First-principles data

Calculations on MoPdTi₃ (space group Cmcm) with r2SCAN yield a Bader volume averaged over Ti sites of 11.9 Å^3, a Bader volume averaged over Mo sites of 21.3 Å^3 and a Bader volume averaged over Pd sites of 21.4 Å^3.

Calculations on Cs₂O₁₂TeW₃ (space group P6₃) with r2SCAN yield a Bader volume averaged over Cs sites of 35.9 Å^3, a Bader volume averaged over W sites of 8.9 Å^3, a Bader volume averaged over Te sites of 17.3 Å^3 and a Bader volume averaged over O sites of 14.8 Å^3.

With r2SCAN+rVV10, we obtain for RuC4O4F6 (space group P-1) a Bader volume averaged over Ru sites of 13.6 Å^3, a Bader volume averaged over C sites of 3.8 Å^3, a Bader volume averaged over O sites of 14.9 Å^3 and a Bader volume averaged over F sites of 14.8 Å^3.

With r2SCAN+rVV10, we obtain for Br₂H₆N₂Sr (space group C2/m) a Bader volume averaged over Sr sites of 19.3 Å^3, a Bader volume averaged over N sites of 20.4 Å^3, a Bader volume averaged over H sites of 4.3 Å^3 and a Bader volume averaged over Br sites of 45.8 Å^3.